Computed values

Task: estimate the PBEsol on r²SCAN geometries result for Ir dissolved interstitially in a-SiCN:H with 39% H (-1 charge state, Fermi level at the middle of the gap, averaged over supercells using the most stable site in each) (remark: not checked against measurements; the glass is a bond-switching model).
Answer: solution energy (against bulk Ir) 1.96 eV and solution energy (against a free Ir atom) -6.42 eV

Q: What does HISS give for N-site P (P_N) in beta-Si3N4 (N site surrounded by 3 Si atoms averaging 1.73 Å away, m_tot(q = +2) = 0 μB, m_tot(q = +1) = 1 μB) (remark: one charge is never the lowest (negative U); such values missed their lab check)?
A: The relaxation energy (charge +2, from the geometry of charge +1) is 1.88 eV, the Huang Rhys factor (charge +2, from the geometry of charge +1) is 27, the effective phonon energy (charge +2, along the +2/+1 configuration coordinate) is 66 meV, the relaxation energy (charge +1, from the geometry of charge +2) is 2.25 eV, the Huang Rhys factor (charge +1, from the geometry of charge +2) is 69 and the effective phonon energy (charge +1, along the +2/+1 configuration coordinate) is 30 meV.

Q: What does transition-state theory on HSE06-D3(BJ)//r²SCAN+rVV10 give for the reaction C3H8(g) → CH(CH3)2* + H* (dissociative adsorption; CH(CH3)2 goes to the Si atom and H to the C atom) at an atom of a step's edge and the lower terrace's nearest (bare C and bare Si) on otherwise H-covered 4H-SiC(0001) with bilayer steps (2.62 nm² cell) (remark: r2SCAN+rVV10 missed its lab check on barriers)?
A: The log10 of the rate constant of crossing the barrier in s⁻¹ (from the adsorbed state, 1100 °C) is 11.9.

Task: estimate the r²SCAN-D4/SMD//B3LYP-D4 result for the ring-opening reaction between aqueous OH⁻ and the strained-SiO2 model compound Si(OH)2O(SiH2O) via Si–O scission at Si(OH)2-O (associative pathway, 3 additional explicit waters, etchant concentration 1 mol/L) (remark: this method missed its lab check).
Answer: Gibbs energy barrier at 25 °C (largest rise from the reactants or any minimum reached first) 38.7 kJ/mol and log10 of the Eyring rate per bond in s⁻¹ (25 °C, 1 mol/L of etchant) 6.0

Task: estimate the r²SCAN ΔSCF result for an O atom (neighbours Ga at 1.86 Å (which has 4 O), In at 2.06 Å (6 O), In at 2.17 Å (6 O); 3.73 Å from the defect) at an O vacancy holding one H (charge -1; as H on metal; the missing O was bonded to 3 In and 1 Ga; nearest metals In at 1.6 Å, In at 1.7 Å, In at 2.5 Å, In at 3.3 Å and In at 3.4 Å) in non-crystalline In–Ga–Zn oxide with [In]:[Ga]:[Zn] = 4:1:1 (remark: not checked against measurements; a learned potential made the glass; it may ionize in a larger cell; metals trap two of the electrons, and in HSE06 such forms are almost never as stable as charge +1; without the cell's charged background, about 0.2 eV higher per unit of positive charge).
Answer: core-level O 1s binding-energy shift (relative to its element's mean in the defect-free film) -0.40 eV

Task: estimate the rev-vdW-DF2//r²SCAN+rVV10 result for the etch step *CuCl + *Cl → CuCl2(g) (the Cu is an adatom, and takes Cl from the terrace) on Cu(100) with its terrace covered by 5.9 Cl per nm² (1.01 nm² supercell) (remark: not checked against measurements; its electronic state is in doubt; the open-shell product is less sure).
Answer: overall barrier (largest rise from any state to a later one, desorption included) 3.16 eV

Q: What does PBEsol + a Boltzmann size-effect model give for B19 RhMo [Pmma, No. 51] ((101) single crystal, in-plane transport perpendicular to [010], fully diffuse surface scattering (p = 0)) (remark: not checked against measurements; its bulk resistivity comes from a calculation that missed its lab check; the lattice has imaginary phonons at 295 K in one or more functionals)?
A: The thin-film resistivity at 295 K (5 nm thick) is 20.1 μΩ cm, the thin-film resistivity at 295 K (10 nm thick) is 15.6 μΩ cm and the thin-film resistivity at 295 K (20 nm thick) is 13.3 μΩ cm.

Task: estimate the LAK on r²SCAN geometries result for an O atom (bonded to 1 Ga and 3 Zn at 1.88 to 2.04 Å) in amorphous gallium zinc oxide with an atomic Ga:Zn ratio of 1:5 (quenched structure 1, no defects) (remark: such values missed their lab check; a learned potential made the glass).
Answer: quadrupole coupling C_Q of ¹⁷O 2.81 MHz

Task: estimate the rev-vdW-DF2 result for the reaction Ru(EtCp)2* + O* → Ru(cyclo[C(CHCH3)CHCHCHCH])(EtCp)* + OH* on Ru(0001) precovered with 5.0 O per nm² (supercell area of 1.59 nm²) (remark: this method missed its lab check on clean surfaces' barriers; no saddle, and the path may rise further).
Answer: energy of the proposed path's top above the separately adsorbed reactants 1.39 eV

Q: What does a collision-limit estimate on ωB97M-V//PBE0-D3(BJ) give for the gas-phase reaction [WH5]2 → 2 WH5 (remark: not checked against measurements; unsure, as CCSD(T) disagrees)?
A: The log10 of an upper bound on the high-pressure rate constant in s⁻¹ (200 °C) is -18.9, the log10 of an upper bound on the high-pressure rate constant in s⁻¹ (300 °C) is -12.2 and the log10 of an upper bound on the high-pressure rate constant in s⁻¹ (400 °C) is -7.5.

Q: What does ωB97M-V//ωB97X-D3(BJ) give for gaseous BBrI2 (name: bromodiiodoborane)?
A: The I 5p share of the orbital emptied by vertical ionization is 95 %, the Br 4p share of the orbital emptied by vertical ionization is 5 % and the root-mean-square radius of the orbital emptied by vertical ionization is 2.4 Å.

Task: estimate the DD-PBE0 on HSE06 geometries result for a gallium–phosphorus divacancy (v_Ga–v_P) in GaP (charge +1, spin 1/2, about Cs symmetry, nucleus: Ga with 4 P at 2.31 to 2.41 Å, 4.48 Å from the atom with the most spin, mean of 2 alike).
Answer: net spin on the atom (in its Voronoi cell) -0.001 electrons

Task: estimate the r²SCAN result for a Zn atom (bonded to 4 O; 3.76 Å from the defect) at an O vacancy (charge 0; the missing O was bonded to 1 Ga and 2 Zn; nearest metals Ga at 1.4 Å, Zn at 1.6 Å, Zn at 2.2 Å, Ga at 3.1 Å and Ga at 3.5 Å) in amorphous gallium zinc oxide with an atomic Ga:Zn ratio of 1:1 (remark: such values missed their lab check; a learned potential made the glass).
Answer: quadrupole coupling C_Q of ⁶⁷Zn 23.7 MHz and field-gradient asymmetry η 0.46

Task: estimate the G₀W₀@r²SCAN + r²SCAN relaxation energies result for As on O's site in alpha-quartz SiO2 [P3221] (remark: an unsure finite-size correction; the host's gap may be too narrow; not converged with the cell's size; not checked against measurements).
Answer: transition level above valence band (+3/+2) 2.10 eV and transition level above valence band (+2/+1) 3.02 eV

Task: estimate the a mean-field microkinetic model on optB88-vdW//rev-vdW-DF2 (worse than guessing on published processes) result for the thermal ALD cycle MoO2F2 / purge / H2 / purge for Mo on Mo(110) (doses: 10 Pa for 2 s then 100 Pa for 10 s, with 5 s purges) (remark: this model missed its lab check; saturation is unsure, as dense layers rebuild the surface; no growth of Mo, with solid MoO2 favoured; that may be false, as this functional puts deposition too far uphill).
Answer: net Mo growth per cycle (300 °C) 0.00 atoms/nm² and net Mo growth per cycle (400 °C) 0.00 atoms/nm²

Task: estimate the r²SCAN with semicore states result for a Ga atom (bonded to 4 O at 1.85 to 1.90 Å) in amorphous In-Ga-Zn oxide (In:Ga:Zn = 2:2:1) (defect-free, quenched sample 3) (remark: such values missed their lab check; a learned potential made the glass; the sign means little, as η is near 1).
Answer: quadrupole coupling C_Q of ⁷¹Ga 15.5 MHz

Q: What does scalar-relativistic LDA give for a free pair of neutral helium and palladium atoms (collision: head-on, energy: CM frame, electronic state: lowest found) (remark: not checked against measurements)?
A: The distance of closest approach (at 1000 eV) is 0.2722 Å and the distance of closest approach (at 3000 eV) is 0.1534 Å.

Task: estimate the ωB97X-D3(BJ) result for gaseous CH3⁺ (singlet, cation of: methyl radical).
Answer: C-H distance (center to ligand) 1.093 Å and H-C-H angle 120 degrees

Q: What does HSE06 on r²SCAN+rVV10 geometries give for Ca+Ti co-substituted rocksalt AlN (cation-site fractions: 8.33% Ca, 8.33% Ti) (no applied stress, one SQS realization with cell contents Al40Ca4Ti4N48) (remark: the same calculation in r2SCAN+rVV10 missed its lab check)?
A: The energy relative to the wurtzite phase is 257.1 meV per formula unit.

Q: What does r²SCAN+rVV10 give for the reaction O-Ti(OiPr)3* + H2O → O-Ti(OH)(OiPr)2* + iPrOH (co-reactant's ligand exchange; following O-H* + Ti(OiPr)4 → O-Ti(OiPr)3* + iPrOH; the grafted Ti is bonded to one O and one OH of the surface) on hydroxylated TiO2 (anatase) (001), 4.7 terminal OH/nm^2 (1.28 nm² supercell) (remark: this method missed its lab check on barriers; a higher saddle may lie on the way; a lower path may exist; other bonds change too; the saddle covers only a later part of the step)?
A: The activation barrier (from the adsorbed state) is 0.52 eV, the transition-state energy (relative to the separated reactants) is -0.13 eV, the reverse barrier (from the adsorbed products) is 0.03 eV and the overall barrier (largest rise from any state to a later one, desorption included) is 1.08 eV.

Task: estimate the HISS result for N_2O≡Si dangling bond near the Si(001)/Si4O5N2 interface (4.1 Å into the amorphous Si4O5N2 from interface 1, total charge 0, reaction: Si• + NH3 → Si-NH2 + H) (remark: one path at one site in one model; the bonds that change differ from those named; not checked against measurements).
Answer: reverse barrier 0.29 eV

Task: estimate the HSE06 result for an O vacancy with added H near the interface of amorphous HfO2 on amorphous InGaZn4O7 (1.8 Å into the amorphous InGaZn4O7 from interface 1) (remark: one site in one model; shallow levels aren't counted; the passivant doesn't stay bonded at the defect).
Answer: stable charge across the gap of amorphous InGaZn4O7 3 e

Task: estimate the r²SCAN ΔSCF on r²SCAN+rVV10 geometries result for a Cl atom (bonded to 3 Rh of the surface) of the adsorbed product of the step MoO2Cl2 → MoO2Cl* + Cl* on clean (111) surface of rhodium (areal coverage of 1.01 per square nanometer) (remark: its lab check passed, but had no case like this; the product may have lower forms).
Answer: core-level Cl 2p3/2 binding energy (from the Fermi level, calibrated to one measured line) 198.51 eV

Q: What does HSE06 give for an O vacancy with one extra N atom near the interface between (001)-oriented bixbyite In2O3 and an amorphous Al2O3 overlayer (in the bixbyite In2O3 region, d = 0.0 Å from interface 1) (remark: one site in one model; this method missed its lab check)?
A: The transition level above valence band of bixbyite In2O3 (0/-1) is 2.07 eV.

Task: estimate the r²SCAN result for interstitial He diffusion in zinc-blende SiGe (an ordered alloy, path: the lowest for long-range travel, charge 0) (remark: a rival form or path lies close; not checked against measurements).
Answer: migration volume (positive if pressure raises the barrier) 2.5 Å³, slope of the migration barrier with tensile biaxial strain in the (001) plane -17 meV/%, slope of the migration barrier with tensile strain under uniaxial stress along [110] (minimum over orientations) -28 meV/% and slope of the migration barrier with tensile strain under uniaxial stress along [110] (maximum over orientations) 12 meV/%

Q: What does r²SCAN on HSE06 geometries give for a Nb interstitial (Nb_i) in Si (charge +2, spin 3/2, about Td symmetry, nucleus: Si with 4 Si at 2.35 to 2.44 Å and 1 Nb at 2.79 Å, 2.79 Å from the atom with the most spin, mean of 6 alike) (remark: sensitive to the k-mesh)?
A: The net spin on the atom (in its Voronoi cell) is 0.128 electrons.

Q: What does scalar-relativistic r²SCAN give for a free pair of neutral phosphorus and osmium atoms (unrestricted formalism, lowest electronic state obtained)?
A: The net number of unpaired spins (0.6 Å apart) is 3, the net number of unpaired spins (0.7 Å apart) is 3, the net number of unpaired spins (0.8 Å apart) is 3, the net number of unpaired spins (0.9 Å apart) is 1, the net number of unpaired spins (1 Å apart) is 1 and the net number of unpaired spins (1.1 Å apart) is 1.

Task: estimate the ωB97M(2) with measured sublimation enthalpies result for the reaction IrCp(CO)2(g) + 5 (CH3)2NNH2(g) → Ir(s) + 5 CH3NCH2(g) + 5 HCN(g) + 2 CO(g) + 15/2 H2(g) (remark: the same calculation in ωB97M-V missed its lab check).
Answer: reaction enthalpy at 298 K 7.39 eV

Q: What does ωB97X-D3(BJ) give for the gas-phase reaction HCl + Si(OSiH3)3 → H + SiCl(OSiH3)3 (second reactant: a molecular model of an E′ centre, which is a threefold Si with an unpaired electron; surface modeled: silica)?
A: The Si-Cl distance (new bond in the second product) is 2.06 Å, the Si-Cl Mayer bond order (new bond in the second product) is 1.12 and the Hirshfeld charge on the Si at the reaction site in the second product is 0.57 e.

Q: What does transition-state theory on RPBE//r²SCAN+rVV10 give for the reaction SiMe3* → SiMe2* + Me* (further dissociation; following SiMe3(NMe2) → SiMe3* + NMe2*; the grafted Si is bonded to one Al of the surface) on adsorbate-free Al(111) (1.10 nm² supercell) (remark: not checked against measurements)?
A: The log10 of the rate constant of crossing the barrier in s⁻¹ (from the start of the path, 100 °C) is -4.8, the log10 of the rate constant of crossing the barrier in s⁻¹ (from the start of the path, 200 °C) is -1.1, the log10 of the rate constant of crossing the barrier in s⁻¹ (from the start of the path, 300 °C) is 1.3 and the log10 of the rate constant of crossing the barrier in s⁻¹ (from the start of the path, 400 °C) is 3.0.

Q: What does CCSD(T)//ωB97X-D3(BJ) give for the gas-phase dissociative ionization e⁻ + 2-C4F6 → CF3CCCF2⁺ + F + 2 e⁻ (parent molecule: hexafluoro-2-butyne)?
A: The thermochemical threshold energy at 0 K is 13.60 eV.

Task: estimate the rev-vdW-DF2//r²SCAN+rVV10 result for the reaction SiH3CH3(g) → SiH2CH3* + H* (dissociative adsorption) at the two atoms of one dimer (bare Ge and bare Ge) on clean Si0.75Ge0.25(001)-2×1, strained to the lattice of Si (−1.0%) (2.36 nm² cell) (remark: r2SCAN+rVV10 missed its lab check on barriers; one random arrangement of the alloy).
Answer: activation barrier (from the adsorbed state) 0.75 eV, transition-state energy (relative to the separated reactants) 0.27 eV, reverse barrier 1.62 eV and overall barrier (largest rise from any state to a later one) 0.75 eV